Simulation summary

Mg₆Zn₆S₅ClSe₆ (Cm) (dopants close together) was studied in DFT (PBE) (remark: doubtful), where its E(pair) − E(isolated defects) equals 0.003 eV. In the lab, undoped MgF2 (P42/mnm) shows a band gap of 12.0 eV. Within DFT (PBE), a neutral F vacancy in rutile MgF2 (P42/mnm) (24-atom cell) is found to have a computed largest E_g near the Fermi energy of 4.729 eV and a computed highest occupied to lowest unoccupied eigenvalue gap of 0.517 eV.